Simulation summary

Compound; System; Theory; Remark; Result
ferroelectric orthorhombic hafnia; substitutional W on the Hf site; DD-RSH-CAM; "spin-orbit coupling matters here, and is left out; less sure for a partly filled d or f shell"; "transition level above valence band (-1/-3) 6.02 eV; transition level below conduction band (-1/-3) 1.09 eV; transition level above valence band (-3/-4) 6.16 eV; transition level below conduction band (-3/-4) 0.94 eV"
fully strained Si0.5Ge0.5(001)-(2×1) on the Si lattice, Cl-covered, in-plane strain −2.0%; reaction SiCl2(g) + Cl* → SiCl3* (insertion in a surface bond) at a surface Si atom, slab model with a 2.36 nm² lateral cell; ωB97M-V//r2SCAN+rVV10; "not checked against measurements; one random arrangement of the alloy"; "adsorption energy before reaction (negative if bound) -0.33 eV; reaction energy (from the separated reactants to the product) -1.53 eV"
the W vacancy on bcc W(211); in a larger cell of 165 sites, ideal cut; GGA-PBEsol; the same calculation in r2SCAN missed its lab check on pure metals' adatoms; "migration barrier (along [-111]) 1.48 eV; migration barrier (across [-111]) 2.20 eV"
CHF2 + I channel of gas-phase CHF2I dissociation; -; ωB97M-V//ωB97X-D3(BJ); not checked against measurements; bond dissociation energy at 0 K 2.19 eV